Calculated properties

[r²SCAN+U] rhombohedral ScVF₆ [R3̄, no. 148]: shear modulus = 29.6 GPa, Young's modulus = 55 GPa
[r²SCAN+rVV10] CdPd2Te3 [P-3m1]: shear modulus = 23 GPa, Young's modulus = 60 GPa
[r²SCAN+rVV10] rhombohedral NaCu₄As₂ [R3̄m, no. 166]: shear modulus = 23.3 GPa, Young's modulus = 63 GPa
[r2SCAN] hexagonal TbAgIn [P6₃/mmc, no. 194]: shear modulus = 33.1 GPa, Young's modulus = 85.7 GPa
[PBE] RbNaO [P4/nmm]: shear modulus = 12.8 GPa, Young's modulus = 34 GPa
[r²SCAN+rVV10] orthorhombic RbNiO₂ [Pmmn, no. 59]: shear modulus = 29 GPa, Young's modulus = 76 GPa
[r2SCAN] LiLuC [P4/nmm]: shear modulus = 61.5 GPa, Young's modulus = 151 GPa
[r2SCAN] hexagonal Zr₃Ni₃Zn₃H₂ [P6̄2m, no. 189]: shear modulus = 56 GPa, Young's modulus = 150 GPa
[r2SCAN] orthorhombic HfSiS [Pnma, no. 62]: shear modulus = 81 GPa, Young's modulus = 200 GPa
[r2SCAN] BaNb3Sn5 [P6/mmm], no spin: shear modulus = 46 GPa, Young's modulus = 118 GPa
[r2SCAN] NaRh2As2 [I4/mmm]: shear modulus = 16 GPa, Young's modulus = 43 GPa
[r2SCAN] tetragonal SrOs₂P₂ [I4/mmm, no. 139]: shear modulus = 52 GPa, Young's modulus = 134 GPa
[r2SCAN] hexagonal Re₆BC₂ [P6₃/mmc, no. 194]: shear modulus = 256 GPa, Young's modulus = 636 GPa
[r2SCAN] tetragonal Rh₈Zn₅Te₅ [I4/m, no. 87]: shear modulus = 24 GPa, Young's modulus = 68 GPa
[r2SCAN] CaLa2Se4 [I-42d], no spin: shear modulus = 31 GPa, Young's modulus = 78 GPa
[PBE] monoclinic Lu₂TaW₂Si₄ [P2₁/c, no. 14]: shear modulus = 107 GPa, Young's modulus = 264 GPa
[r2SCAN] tetragonal HfRhAu [P4/nmm, no. 129]: shear modulus = 45 GPa, Young's modulus = 124 GPa
[r²SCAN+U] tetragonal Ba₂VSi₂O₇I [P4bm, no. 100]: shear modulus = 50 GPa, Young's modulus = 128 GPa
[r²SCAN+rVV10] Sr3Sc2O5Br2 [I4/mmm]: shear modulus = 43 GPa, Young's modulus = 106 GPa
[r2SCAN] V2BC [Cmcm]: shear modulus = 194 GPa, Young's modulus = 473 GPa
[r²SCAN+rVV10] monoclinic Hg₂O [C2/c, no. 15]: shear modulus = 14 GPa, Young's modulus = 38 GPa
[PBE] tetragonal PrCr₂Si₂C [P4/mmm, no. 123]: shear modulus = 114 GPa, Young's modulus = 271 GPa
[r²SCAN+rVV10] CaCoSi2O6 [C2/c]: shear modulus = 66 GPa, Young's modulus = 168 GPa
[PBE] spodumene (LiAlSi₂O₆): shear modulus = 74.2 GPa, Young's modulus = 187 GPa; vs measured: shear modulus = 72 GPa (spodumene, single crystal, 298 K, isotropic average); LiAlSi2O6 (keatite type, P41212): Young's modulus = 118 GPa (ceramic)
[r²SCAN+rVV10] tetragonal TlAlF₄ [P4/mmm, no. 123]: shear modulus = 35 GPa, Young's modulus = 91 GPa
[PBE] hexagonal PrPt₂Be [P6₂22, no. 180], without spin polarization: shear modulus = 34 GPa, Young's modulus = 94 GPa
[r²SCAN+rVV10] V3Fe2RuSb3 [Imm2]: shear modulus = 55 GPa, Young's modulus = 141 GPa
[r2SCAN] cubic Gd₄As₃Te [Pm3̄m, no. 221]: shear modulus = 50 GPa, Young's modulus = 123 GPa
[r2SCAN] tetragonal GdThN₂ [I4₁/amd, no. 141]: shear modulus = 96 GPa, Young's modulus = 243 GPa
[r²SCAN+U] monoclinic CoHfF₆ [P2₁/c, no. 14]: shear modulus = 22.8 GPa, Young's modulus = 42 GPa
[PBE] tetragonal MgGa [I4₁/a, no. 88]: shear modulus = 17 GPa, Young's modulus = 45 GPa
[r2SCAN] tetragonal Ti₂Ni₂Sn [P4/mbm, no. 127]: shear modulus = 72.6 GPa, Young's modulus = 189 GPa